Computed values

- NaBaNbS4 (I-4): r²SCANh calculated band gap 2.7 eV
- MoCoB (P-62m): DFT-r2SCAN ΔHf -0.3 eV per atom
- Ba3U2Zr2O13 (I4/mmm), no spin: DFT-r2SCAN cell volume per atom 15 Å3/atom
- Sr4CrOsTc2O12 (P4/m, #83), transition: Curie: PBE linear response Weiss temperature from linear-response exchange parameters -764 K, magnon bandwidth from linear-response theory 275 meV
- calcite-type ScBO3: DFT-HSE06 calculated band gap 6.3 eV
- MnCuBe4 (F-43m, #216): DFT-PBE largest atomic magnetic moment 2.93 Bohr magnetons, saturation magnetization 0.00 T, absolute value of the spin polarization at EF 0.0 %, energy change from FM to the most stable non-FM ordering -63 meV per magnetic atom
- TlAuHfSe3 (Cmcm): DFT-HSE06 calculated minimum direct energy gap 1.00 eV
- Cu2PtCl6 (P21/c, #14): r²SCAN+rVV10 cell volume per atom 22 Å3/atom
- Sr13Ni8O16(PO4)8 (C2/m, #12): r²SCAN+U (remark: the magnetic order is undecided) net magnetic moment μ 0.0 μB/atom
- Gd2NH2 (P-3m1): DFT-r2SCAN largest atomic magnetic moment 6.90 Bohr magnetons, saturation magnetization 0.00 T, absolute value of the spin polarization at EF 0.0 %, energy change from FM to the most stable non-FM ordering -1 meV per magnetic atom
- Rb3Ni2AuF9 (P4/mmm, #123): r²SCAN+U largest atomic magnetic moment 1.73 Bohr magnetons, saturation magnetization 0.00 T, energy change from FM to the most stable non-FM ordering -63 meV per magnetic atom
- Ba3InSe4Br (I4/mcm, #140): r²SCAN+rVV10 net magnetic moment μ 0.0 μB/atom
- K2Cr3F9 (P1): r²SCAN+U largest atomic magnetic moment 3.04 Bohr magnetons, saturation magnetization 0.64 T
- Mn2N (P4/mmm, #123): DFT-r2SCAN ΔHf -0.5 eV per atom
- La9Ni2Te8 (R-3m, #166): DFT-r2SCAN net magnetic moment μ 0.0 μB/atom
- Co2Be2Si (I4/mmm): DFT-r2SCAN density 5.99 g/cm^3, energy above the convex hull of competing phases 39 meV atom⁻¹, cohesive energy 4.70 eV per atom, Fermi-level density of states 0.33 per eV per atom